{"compound": "monoclinic ordered Cd0.5Mg0.25Hg0.25S0.5Se0.5", "space_group": "Pm", "method": "PET-OMat-S (machine-learned potential)", "excess enthalpy over a mechanical mixture of P3m1 CdMgSSe and P3m1 CdHgSSe [meV per atom]": 1.749}